Relaxed structures from a DFT study of interstitial O near the interface of SiO2 on Si3N4

They can include metastable forms and reference structures, such as a clean host or a free molecule. Learned potentials proposed many of the starting structures, and made any amorphous part.

A periodic cell (H11N81O76Si97), relaxed in HSE06:
265
Lattice="11.3 0 0 0 11.3 0 0.0291 0.0511 25.4063" pbc="T T T"
O 6.313 10.128 0.142
Si 6.871 8.605 0.247
Si 3.23 9.713 0.312
O 10.505 10.564 0.325
O 9.018 5.898 0.368
N 1.813 6.451 0.366
N 10.745 7.845 0.473
Si 9.645 2.246 0.693
O 5.009 5.906 0.794
N 4.206 8.352 0.815
O 11.098 2.937 0.94
N 1.691 9.253 0.881
Si 1.169 2.016 1.061
Si 6.143 4.785 1.083
N 3.791 11.13 1.091
N 8.312 3.088 1.297
Si 3.494 3.822 1.338
Si 5.522 10.895 1.288
Si 10.021 6.596 1.428
N 6.282 1.022 1.625
O 2.567 2.535 1.691
N 5.105 3.5 1.727
N 9.277 0.864 1.821
N 6.629 7.944 1.831
Si 10.633 11.119 1.881
N 11.216 5.491 2.019
Si 1.536 6.118 1.984
Si 7.789 1.587 2.076
N 0.69 0.873 2.211
N 2.732 4.952 2.351
N 7.122 5.27 2.433
Si 5.039 8.403 2.379
Si 1.314 9.183 2.577
Si 5.532 2.143 2.726
Si 8.045 3.882 2.807
N 5.214 10.042 2.804
N 9.156 7.097 2.904
H 10.283 9.049 2.946
N 10.994 9.766 2.855
Si 3.767 11.009 2.887
Si 7.4 6.91 2.957
N 1.481 7.534 3.084
N 7.089 2.532 3.414
Si 10.987 4.607 3.473
H 3.625 6.876 3.473
N 2.393 10.174 3.513
N 4.319 1.256 3.636
N 0.882 3.412 3.748
N 9.495 3.84 3.749
N 4.404 7.477 3.691
Si 0.717 1.681 3.824
Si 2.386 4.226 3.856
H 9.743 1.885 4.105
N 10.47 1.27 4.436
Si 9.657 6.71 4.539
N 6.824 7.372 4.579
N 2.412 5.653 4.737
N 11.163 5.99 4.653
Si 1.346 6.909 4.729
N 1.968 1.131 4.898
N 3.436 3.514 5.002
Si 3.531 1.851 5.106
N 8.435 5.551 5.114
Si 1.897 10.708 5.097
H 7.421 2.454 5.197
Si 5.242 7.197 5.159
Si 9.028 4.018 5.462
N 0.328 10.406 5.669
Si 10.284 0.302 5.771
N 9.262 7.774 5.845
Si 7.784 6.845 5.921
N 8.061 2.708 5.959
Si 3.31 4.981 5.965
N 4.868 5.658 6.021
N 1.861 7.69 6.212
N 3.071 10.135 6.24
N 8.918 10.679 6.264
H 10.843 5.006 6.366
H 5.55 10.659 6.434
N 5.063 8.267 6.551
N 4.178 1.526 6.686
N 10.171 4.307 6.657
Si 3.356 8.516 6.795
Si 9.29 9.083 6.886
Si 4.277 11.124 6.975
N 10.731 0.849 7.306
N 2.286 5.168 7.375
Si 5.792 5.269 7.434
N 7.001 6.551 7.396
Si 0.353 10.636 7.374
Si 7.466 2.488 7.548
N 6.062 3.542 7.651
Si 1.834 6.79 7.743
N 7.689 9.159 7.726
Si 7.974 10.893 7.736
Si 6.326 8.132 7.845
N 6.793 0.871 7.912
N 10.754 9.282 7.942
N 1.632 0.208 8.131
Si 4.676 2.544 8.087
Si 10.254 3.797 8.245
N 0.588 3.16 8.269
N 3.168 7.691 8.326
Si 0.534 1.495 8.397
N 8.93 2.716 8.494
Si 1.958 4.066 8.632
N 4.21 10.843 8.702
N 3.267 3.089 8.88
N 4.907 5.544 8.854
N 0.583 6.951 8.937
Si 5.66 0.373 9.231
N 8.88 11.155 9.169
Si 0.23 8.603 9.292
Si 4.302 7.02 9.438
Si 2.587 10.971 9.427
N 5.622 8.148 9.458
Si 9.412 1.452 9.556
N 10.221 4.862 9.59
H 5.282 4.988 9.612
N 5.09 1.858 9.708
N 1.678 9.552 9.855
N 11.088 1.262 9.95
H 9.38 4.817 10.146
N 1.709 4.839 10.161
Si 0.246 5.745 10.202
N 6.474 10.65 10.28
Si 3.56 2.3 10.414
N 2.402 0.998 10.659
Si 8.057 11.183 10.66
Si 5.874 9.147 10.832
N 8.442 1.58 10.947
N 10.891 8.679 10.883
N 3.861 6.509 11.031
H 8.792 7.03 11.052
Si 2.928 5.035 11.346
Si 0.647 0.866 11.354
Si 1.156 9.219 11.452
N 3.654 3.483 11.71
N 11.171 6.258 11.84
Si 9.967 7.537 11.773
O 7.053 8.762 11.915
N 4.475 9.195 11.894
N 8.714 10.775 12.22
Si 3.756 7.667 12.302
N 0.93 10.683 12.257
N 2.031 8.034 12.39
Si 9.086 1.193 12.46
N 10.79 1.615 12.565
O 2.24 5.434 12.776
Si 1.157 6.629 12.93
O 5.547 4.767 12.974
Si 7.444 9.962 12.986
N 6.099 11.095 12.998
Si 4.486 3.546 13.269
N 9.599 8.16 13.327
Si 4.62 10.283 13.283
H 10.172 8.97 13.536
O 3.256 11.137 13.471
O 8.034 1.691 13.616
O 5.391 2.262 13.574
N 4.637 7.112 13.748
Si 1.701 10.759 13.768
Si 6.514 1.184 13.912
Si 5.967 6.002 13.929
O 7.423 6.767 13.877
Si 0.103 1.898 14.112
O 1.117 3.138 14.232
O 0.848 6.901 14.509
Si 8.382 7.948 14.515
O 0.96 0.609 14.581
O 3.553 3.707 14.631
N 7.57 9.47 14.635
O 1.489 9.455 14.669
N 4.852 9.631 14.881
O 10.209 2.09 15.157
Si 4.511 8.01 15.219
O 6.42 0.586 15.429
O 6.134 5.242 15.36
Si 2.187 3.317 15.45
Si 1.527 8.05 15.45
Si 6.303 10.251 15.614
O 3.056 7.704 15.826
O 9.045 7.731 15.968
O 2.313 1.909 16.302
O 5.663 7.549 16.284
O 1.514 4.44 16.46
Si 6.239 6.091 16.727
Si 10.199 1.947 16.758
O 10.402 5.759 16.867
O 0.808 8.226 16.877
O 8.681 1.595 17.105
O 11.293 0.869 17.233
O 6.213 10.097 17.238
Si 9.216 6.78 17.261
Si 1.598 0.867 17.384
Si 0.174 4.666 17.394
O 7.713 6.146 17.403
O 10.629 3.312 17.454
O 1.935 10.556 17.482
O 5.19 5.396 17.709
O 6.861 3.375 17.997
Si 1.202 9.229 18.104
Si 7.756 2.082 18.316
O 4.315 3.002 18.313
Si 5.505 4.066 18.548
O 4.415 0.32 18.635
Si 5.872 10.918 18.601
O 9.609 7.506 18.667
O 6.887 0.843 18.792
O 2.138 1.498 18.779
O 11.083 9.662 18.756
O 0.539 5.063 18.902
Si 3.708 1.708 19.087
O 2.096 8.389 19.192
O 8.695 2.583 19.567
Si 9.951 8.827 19.558
O 9.449 1.365 19.811
O 8.548 9.584 19.789
O 6.026 9.97 19.914
O 5.707 4.626 20.048
O 3.838 6.551 20.205
Si 0.727 4.955 20.498
Si 2.507 7.452 20.471
O 3.909 2.101 20.637
O 1.854 3.818 20.724
O 1.308 6.428 20.904
Si 7.351 9.877 20.85
Si 4.862 5.595 21.04
O 10.575 8.694 21.062
O 10.659 4.528 21.307
Si 9.032 0.943 21.364
Si 3.148 3.237 21.498
O 7.681 11.341 21.513
O 2.899 8.417 21.723
O 10.242 11.28 21.773
O 4.046 4.513 21.934
O 5.836 6.492 21.942
O 7.215 8.722 21.984
O 8.975 2.365 22.12
Si 10.848 9.853 22.186
O 1.123 10.182 22.377
Si 10.053 3.539 22.479
O 2.681 2.458 22.807
Si 6.81 7.396 22.857
O 11.304 2.68 23.011
Si 2.212 9.153 22.975
O 8.099 6.497 23.279
O 10.157 9.325 23.537
Si 1.431 2.934 23.681
O 9.34 4.337 23.696
O 1.474 4.612 23.748
O 1.309 8.092 23.81
O 3.69 6.525 24.015
O 3.234 9.799 24.066
Si 8.342 5.37 24.436
N 6.116 7.772 24.384
Si 2.554 5.49 24.595
H 9.549 1.82 24.726
O 1.53 1.883 24.911
O 6.936 4.763 25.02
Si 4.717 7.149 25.139
Si 9.97 9.225 25.127
O 3.362 4.22 25.197
Si 1.093 7.966 25.401
O 8.451 8.858 25.395

A periodic cell (H11N81O76Si97, charge -1, net moment 1 μB), relaxed in HSE06:
265
Lattice="11.3 0 0 0 11.3 0 0.0291 0.0511 25.4063" pbc="T T T"
O 6.303 10.136 0.154
Si 6.867 8.614 0.251
Si 3.213 9.729 0.311
O 10.492 10.573 0.314
O 8.975 5.895 0.444
N 1.803 6.467 0.355
N 10.727 7.855 0.446
Si 9.616 2.282 0.677
O 4.984 5.933 0.82
N 4.194 8.371 0.817
N 1.676 9.261 0.879
Si 1.102 2.061 1.009
O 11.038 2.996 1.026
Si 6.115 4.805 1.099
N 3.775 11.144 1.095
N 8.273 3.095 1.301
Si 3.469 3.828 1.3
Si 5.505 10.905 1.29
Si 10.012 6.617 1.431
N 6.258 1.034 1.629
O 2.53 2.54 1.602
N 5.074 3.513 1.732
N 9.255 0.874 1.824
N 6.626 7.964 1.847
Si 10.614 11.135 1.86
N 11.211 5.52 2.026
Si 1.531 6.131 1.97
Si 7.769 1.594 2.075
N 0.671 0.895 2.179
N 2.715 4.951 2.337
Si 5.029 8.416 2.376
N 7.09 5.279 2.464
Si 1.296 9.194 2.569
Si 5.511 2.159 2.722
Si 8.022 3.889 2.807
N 10.98 9.785 2.848
N 5.195 10.055 2.811
N 9.151 7.109 2.924
H 10.266 9.071 2.941
Si 3.748 11.021 2.881
Si 7.395 6.92 2.962
N 1.475 7.546 3.085
N 7.067 2.539 3.423
Si 10.979 4.608 3.455
H 3.627 6.882 3.476
N 2.374 10.184 3.511
N 4.292 1.269 3.63
N 0.878 3.417 3.744
N 9.484 3.848 3.742
N 4.402 7.487 3.697
Si 0.707 1.685 3.796
Si 2.38 4.234 3.845
H 9.722 1.833 4.066
N 10.47 1.274 4.443
Si 9.656 6.707 4.548
N 6.825 7.374 4.595
N 2.414 5.661 4.73
N 11.161 5.986 4.66
Si 1.34 6.912 4.721
N 1.949 1.135 4.895
N 3.425 3.518 5
Si 3.513 1.855 5.099
N 8.44 5.546 5.139
Si 1.886 10.712 5.092
H 7.417 2.451 5.199
Si 5.241 7.201 5.161
Si 9.031 4.007 5.455
N 0.322 10.405 5.679
Si 10.285 0.307 5.778
Si 7.783 6.842 5.932
N 9.263 7.77 5.862
N 8.061 2.699 5.962
Si 3.304 4.981 5.958
N 4.862 5.66 6.025
N 1.857 7.687 6.214
N 3.062 10.136 6.241
N 8.922 10.678 6.28
H 10.863 4.964 6.354
H 5.545 10.662 6.43
N 10.185 4.271 6.648
N 5.059 8.269 6.558
N 4.168 1.525 6.682
Si 3.349 8.515 6.795
Si 9.291 9.08 6.897
Si 4.27 11.124 6.97
N 10.73 0.846 7.321
N 2.278 5.16 7.373
Si 5.788 5.266 7.433
N 6.996 6.55 7.406
Si 0.351 10.633 7.381
Si 7.466 2.482 7.55
N 6.06 3.537 7.652
Si 1.831 6.784 7.74
N 7.688 9.159 7.741
Si 7.978 10.892 7.749
Si 6.321 8.132 7.85
N 6.791 0.864 7.916
N 10.756 9.281 7.958
N 1.626 0.2 8.149
Si 4.673 2.537 8.082
Si 10.255 3.783 8.243
N 0.587 3.146 8.286
N 3.164 7.684 8.326
Si 0.528 1.484 8.421
N 8.924 2.71 8.512
Si 1.958 4.057 8.631
N 4.208 10.839 8.699
N 3.266 3.08 8.88
N 4.902 5.535 8.852
N 0.587 6.947 8.942
Si 5.658 0.364 9.232
N 8.87 11.162 9.191
Si 0.244 8.6 9.301
Si 4.297 7.01 9.439
Si 2.59 10.965 9.437
N 5.615 8.142 9.463
Si 9.405 1.455 9.589
N 10.225 4.853 9.584
H 5.272 4.977 9.611
N 5.091 1.851 9.704
N 1.694 9.542 9.868
N 11.084 1.259 9.983
H 9.368 4.85 10.115
N 1.711 4.826 10.163
Si 0.25 5.736 10.2
N 6.463 10.645 10.296
Si 3.562 2.29 10.413
N 2.406 0.989 10.67
Si 8.047 11.178 10.681
Si 5.871 9.133 10.842
N 10.91 8.676 10.893
N 8.441 1.573 10.987
N 3.865 6.485 11.031
H 8.806 7.034 11.031
Si 2.93 5.015 11.348
Si 0.648 0.853 11.386
Si 1.178 9.205 11.466
N 3.669 3.468 11.706
N 11.173 6.246 11.837
Si 9.978 7.532 11.766
O 7.057 8.738 11.913
N 4.478 9.161 11.912
N 8.707 10.751 12.231
Si 3.772 7.626 12.315
N 0.954 10.668 12.279
N 2.044 8.006 12.395
Si 9.085 1.162 12.497
N 10.786 1.583 12.619
O 2.236 5.41 12.775
O 5.605 4.724 12.928
Si 1.158 6.61 12.933
Si 7.447 9.924 13.001
N 6.097 11.048 13.028
Si 4.528 3.521 13.252
N 9.609 8.157 13.312
Si 4.623 10.226 13.316
H 10.183 8.965 13.523
O 3.274 11.104 13.517
O 5.413 2.226 13.579
O 8.043 1.632 13.673
N 4.668 7.041 13.742
Si 1.712 10.734 13.802
Si 6.016 5.947 13.909
O 7.461 6.738 13.878
Si 6.513 1.132 13.953
Si 0.108 1.869 14.17
O 1.168 3.078 14.228
O 0.842 6.881 14.509
Si 8.416 7.923 14.519
O 0.943 0.558 14.625
O 3.595 3.713 14.602
N 7.577 9.426 14.646
O 1.52 9.412 14.675
N 4.864 9.53 14.892
Si 4.536 7.901 15.238
O 10.255 2.118 15.253
O 6.205 5.143 15.311
Si 2.248 3.288 15.436
O 6.403 0.518 15.462
Si 1.545 8.009 15.462
Si 6.297 10.18 15.634
O 3.066 7.609 15.808
O 9.126 7.73 15.948
O 2.426 1.876 16.263
O 5.646 7.373 16.317
O 1.573 4.392 16.454
Si 6.34 5.939 16.712
O 10.498 5.743 16.793
Si 10.287 1.971 16.865
O 0.862 8.22 16.895
Si 9.316 6.752 17.224
O 6.163 9.954 17.235
O 0.121 0.918 17.292
O 8.822 1.536 17.295
O 7.833 6.077 17.315
Si 1.725 0.875 17.392
Si 0.258 4.684 17.416
O 2.007 10.555 17.467
O 10.696 3.341 17.57
O 5.481 5.093 17.737
Si 1.277 9.235 18.113
O 4.686 2.758 18.385
O 7.265 3.214 18.574
O 9.698 7.477 18.625
Si 5.868 10.737 18.638
O 6.888 0.646 18.738
Si 7.999 1.777 18.661
Si 5.804 3.878 18.744
O 4.421 0.137 18.802
O 2.296 1.526 18.755
O 11.152 9.643 18.767
O 0.634 5.201 18.873
Si 3.855 1.615 19.172
O 2.225 8.432 19.174
Si 10.013 8.786 19.552
O 8.585 9.499 19.768
O 8.996 1.528 19.886
O 6.059 9.743 19.904
O 5.712 4.577 20.176
O 3.96 6.608 20.248
Si 0.808 5.05 20.491
Si 2.627 7.515 20.477
O 1.941 3.881 20.589
O 3.937 2.091 20.708
Si 7.384 9.742 20.847
O 1.44 6.505 20.896
Si 4.876 5.572 21.121
O 10.622 8.657 21.058
O 8.589 4.192 21.274
Si 8.909 0.913 21.395
O 10.82 4.721 21.361
Si 3.116 3.251 21.492
O 7.624 11.196 21.528
O 10.196 11.243 21.592
O 2.955 8.511 21.726
O 3.996 4.523 21.995
O 7.282 8.603 21.988
O 5.846 6.42 22.061
Si 10.832 9.88 22.135
Si 9.783 3.641 22.316
O 8.876 2.149 22.385
O 1.104 10.222 22.363
O 2.521 2.488 22.755
O 11.155 2.781 22.812
Si 6.85 7.335 22.911
Si 2.204 9.207 22.964
O 8.145 6.495 23.375
O 10.138 9.384 23.506
Si 1.224 2.992 23.561
O 1.415 4.653 23.747
O 9.366 4.281 23.826
O 1.309 8.133 23.797
O 3.669 6.553 24.015
O 3.213 9.848 24.073
N 6.113 7.775 24.406
Si 8.358 5.325 24.486
Si 2.526 5.498 24.564
H 9.584 1.823 24.722
O 1.324 1.965 24.836
O 6.911 4.775 25.054
Si 4.702 7.159 25.139
Si 9.957 9.243 25.093
O 3.367 4.254 25.168
Si 1.08 7.979 25.383
O 8.442 8.882 25.393

A periodic cell (H11N81O76Si97, charge -2), relaxed in HSE06:
265
Lattice="11.3 0 0 0 11.3 0 0.0291 0.0511 25.4063" pbc="T T T"
O 6.227 10.104 0.141
N 1.749 6.499 0.338
Si 6.884 8.614 0.252
Si 3.23 9.724 0.317
Si 9.747 3.059 0.357
N 10.686 7.948 0.439
O 10.394 10.698 0.402
O 8.669 6.313 0.471
O 5.015 5.905 0.761
N 4.167 8.349 0.842
N 1.671 9.294 0.856
Si 1.062 2.058 1.084
O 11.187 3.169 1.129
Si 6.155 4.79 1.058
N 3.781 11.149 1.082
Si 3.446 3.802 1.309
Si 5.527 10.941 1.287
N 8.443 2.932 1.418
Si 9.899 6.719 1.416
N 6.287 1.072 1.566
O 2.538 2.486 1.624
N 5.067 3.521 1.697
N 6.622 7.96 1.846
N 11.128 5.618 2.015
Si 1.476 6.146 1.951
Si 10.452 11.121 2.007
Si 7.861 1.452 2.146
N 0.511 0.95 2.253
N 2.655 4.944 2.308
Si 5.044 8.443 2.38
N 8.955 0.311 2.49
N 7.105 5.233 2.456
Si 1.31 9.205 2.557
Si 5.547 2.165 2.676
Si 8.025 3.825 2.822
N 5.204 10.081 2.804
Si 7.391 6.89 2.947
N 11.027 9.748 2.877
Si 3.758 11.043 2.866
N 9.122 7.146 2.975
N 1.515 7.553 3.072
H 10.312 9.056 3.062
N 7.054 2.521 3.433
Si 10.949 4.648 3.425
H 3.539 7.042 3.486
N 2.383 10.212 3.496
N 4.298 1.286 3.608
N 9.48 3.895 3.749
N 4.403 7.514 3.698
H 9.697 1.187 3.808
Si 0.631 1.746 3.849
N 0.856 3.471 3.775
Si 2.36 4.261 3.839
N 10.415 1.38 4.542
Si 9.643 6.709 4.571
N 6.811 7.329 4.596
N 2.427 5.688 4.727
N 11.164 6.018 4.662
Si 1.337 6.927 4.705
N 1.928 1.166 4.9
N 3.414 3.532 4.986
Si 3.508 1.867 5.065
Si 1.872 10.74 5.069
H 7.418 2.45 5.178
N 8.461 5.534 5.203
Si 5.23 7.195 5.153
Si 9.052 3.976 5.442
N 0.325 10.398 5.693
Si 10.283 0.315 5.792
Si 3.299 4.983 5.946
Si 7.769 6.827 5.942
N 9.241 7.772 5.889
N 8.038 2.709 5.967
N 4.852 5.662 6.039
N 1.853 7.697 6.213
N 3.055 10.148 6.226
H 10.918 4.894 6.319
N 8.924 10.679 6.296
H 5.546 10.671 6.417
N 10.229 4.216 6.627
N 5.049 8.273 6.556
N 4.163 1.534 6.67
Si 3.341 8.529 6.782
Si 9.277 9.08 6.906
Si 4.267 11.132 6.946
N 10.73 0.835 7.343
N 2.27 5.159 7.37
Si 5.778 5.267 7.437
N 6.979 6.554 7.424
Si 0.353 10.623 7.382
Si 7.461 2.489 7.54
N 6.053 3.54 7.671
Si 1.829 6.785 7.725
Si 7.969 10.894 7.74
Si 6.306 8.136 7.84
N 7.671 9.168 7.756
N 6.787 0.865 7.921
N 10.75 9.279 7.974
Si 4.671 2.533 8.068
N 1.63 0.188 8.155
Si 10.262 3.769 8.227
N 0.595 3.133 8.311
N 3.156 7.688 8.323
Si 0.536 1.472 8.422
N 8.92 2.71 8.517
Si 1.961 4.054 8.625
N 4.212 10.833 8.685
N 3.267 3.076 8.88
N 4.885 5.53 8.857
N 0.594 6.942 8.948
Si 5.656 0.359 9.22
N 8.861 11.157 9.19
Si 0.246 8.592 9.299
Si 4.285 7.009 9.428
Si 2.602 10.951 9.426
N 5.601 8.141 9.462
Si 9.406 1.447 9.578
N 10.23 4.844 9.573
H 5.261 4.975 9.615
N 5.088 1.841 9.703
N 1.703 9.532 9.874
N 11.085 1.238 9.981
H 9.357 4.872 10.075
N 1.713 4.817 10.166
Si 0.252 5.726 10.189
N 6.45 10.645 10.307
Si 3.565 2.281 10.401
N 2.414 0.975 10.673
Si 8.039 11.171 10.67
Si 5.861 9.127 10.83
N 10.918 8.665 10.9
N 8.444 1.561 10.99
N 3.864 6.477 11.03
H 8.809 7.029 11.04
Si 2.933 5.006 11.341
Si 0.662 0.828 11.364
Si 1.188 9.188 11.464
N 3.686 3.463 11.7
N 11.174 6.231 11.837
Si 9.987 7.521 11.766
O 7.039 8.716 11.913
N 4.469 9.15 11.913
N 8.701 10.726 12.221
Si 3.773 7.611 12.311
N 0.965 10.649 12.28
N 2.049 7.992 12.406
Si 9.093 1.131 12.487
N 10.791 1.55 12.595
O 2.243 5.396 12.777
O 5.647 4.711 12.914
Si 1.161 6.593 12.927
Si 7.439 9.903 12.988
N 6.091 11.027 13.036
Si 4.564 3.509 13.223
N 9.62 8.146 13.32
Si 4.611 10.211 13.309
H 10.179 8.971 13.51
O 3.271 11.1 13.538
O 5.45 2.216 13.559
O 8.068 1.582 13.694
N 4.679 7.013 13.74
Si 1.708 10.713 13.803
Si 6.034 5.93 13.905
O 7.478 6.724 13.896
Si 6.526 1.107 13.951
Si 0.152 1.854 14.11
O 1.295 2.984 14.09
O 0.841 6.86 14.507
Si 8.426 7.92 14.523
O 0.9 0.513 14.634
O 3.654 3.699 14.597
N 7.572 9.412 14.641
O 1.536 9.393 14.685
N 4.85 9.497 14.88
O 10.349 2.263 15.191
Si 4.535 7.868 15.233
O 6.219 5.119 15.308
Si 2.285 3.235 15.36
O 6.383 0.494 15.463
Si 1.549 7.985 15.456
Si 6.276 10.154 15.613
O 3.066 7.573 15.809
O 9.125 7.744 15.966
O 2.432 1.837 16.223
O 1.532 4.328 16.336
O 5.637 7.336 16.324
O 10.496 5.729 16.748
Si 6.35 5.911 16.709
Si 10.28 2.011 16.781
O 0.863 8.195 16.891
O 8.75 1.627 17.033
O 0.087 0.934 17.235
Si 9.328 6.741 17.219
O 6.105 9.901 17.211
Si 0.259 4.654 17.329
O 7.846 6.061 17.313
Si 1.696 0.864 17.36
O 1.97 10.543 17.481
O 10.666 3.342 17.577
O 5.521 5.047 17.747
Si 1.269 9.2 18.119
O 4.707 2.746 18.444
O 6.828 0.657 18.544
Si 7.992 1.719 18.452
O 7.31 3.18 18.629
O 9.736 7.416 18.642
Si 5.827 10.728 18.587
O 2.272 1.543 18.711
O 4.381 0.126 18.794
Si 5.84 3.855 18.783
O 0.738 5.17 18.757
O 11.144 9.604 18.772
Si 3.821 1.603 19.177
O 2.205 8.376 19.178
O 9.118 1.25 19.492
Si 10.018 8.742 19.57
O 8.572 9.426 19.732
O 6.063 9.794 19.88
O 5.778 4.582 20.204
O 3.918 6.53 20.279
Si 0.775 4.983 20.371
Si 2.58 7.442 20.488
O 1.893 3.84 20.602
O 3.863 2.045 20.723
Si 7.392 9.751 20.817
O 1.347 6.438 20.853
O 10.646 4.537 21.005
Si 9.044 0.874 21.071
O 10.61 8.663 21.087
Si 4.901 5.552 21.162
O 7.728 11.246 21.382
Si 3.075 3.224 21.516
O 10.314 11.278 21.478
O 9.012 2.325 21.71
O 2.919 8.423 21.732
O 4.008 4.467 21.982
O 7.231 8.664 21.979
O 5.89 6.42 22.064
Si 10.885 9.916 22.131
Si 9.842 3.649 22.187
O 1.169 10.223 22.303
O 2.433 2.48 22.765
O 8.705 4.464 22.924
Si 6.873 7.377 22.945
O 11.079 2.937 22.968
Si 2.215 9.181 22.97
O 8.221 6.691 23.444
O 10.195 9.566 23.53
Si 1.216 3.05 23.653
O 1.432 4.709 23.691
O 1.264 8.154 23.784
O 3.659 6.563 24.02
O 3.236 9.814 24.062
Si 8.458 5.342 24.432
N 6.088 7.801 24.4
Si 2.508 5.536 24.586
H 9.751 1.907 24.919
O 1.271 1.987 24.882
O 9.786 4.499 24.982
O 7.011 4.707 25.05
Si 4.703 7.17 25.149
Si 9.935 9.374 25.123
O 3.29 4.247 25.177
O 8.401 9.046 25.287
Si 1.034 8.024 25.382
